Computed values

Calculations on tetragonal NbNiRhPt (No. 119) with DFT-r2SCAN yield a ratio of absorption cross-section to particle volume for a small sphere suspended in water at wavelengths of 400 to 700 nm of 7.0 μm²/μm³ and a ratio of absorption cross-section to particle volume for a small sphere suspended in water at wavelengths of 700 to 1350 nm of 4.2 μm²/μm³.